Calculated properties

LAK on r2SCAN geometries predicts that an In atom (with a share of the trapped electrons; neighbours O at 2.06, 2.15 and 2.49 Å; nearest metal Zn at 2.56 Å; 1.89 Å from the defect) at an O vacancy holding one H (charge -1; as H on metal; the missing O was bonded to 1 In and 2 Zn; nearest metals Zn at 1.2 Å, In at 1.9 Å, Zn at 2.1 Å, Ga at 3.1 Å and Zn at 3.7 Å) in amorphous InGaZnO4 of low density (5.53 g/cm³) (remark: such values missed their lab check, which had only other elements; a learned potential made the glass; metals trap two of the electrons, and in HSE06 such forms are almost never as stable as charge +1; includes a lasting rearrangement of the glass; the sign means little, as η is near 1) has a ¹¹⁵In quadrupolar coupling constant C_Q of -509 MHz and an electric-field-gradient (EFG) asymmetry η of 0.96.